DFT results

r²SCAN run on GaSb (F-43m), under a constant hydrostatic tension of 2 GPa, in shear on (111) along [11-2], other stresses relaxed, stress and strain counted from the hydrostatic state finished: min. phonon freq. (24.5% shear strain, small-supercell q-points, excl. Γ acoustic modes, imaginary if < 0) = 1.39 THz